Simulation summary

Task: estimate the PBEsol result for Cu at the Σ5 (310)[001] symmetric tilt grain boundary in bcc Mo (one solute atom per 0.78 nm²) (remark: the same calculation in r2SCAN missed its lab check).
Answer: segregation energy at the most stable site, relative to a substitutional site in bulk Mo (negative = favorable segregation) -0.49 eV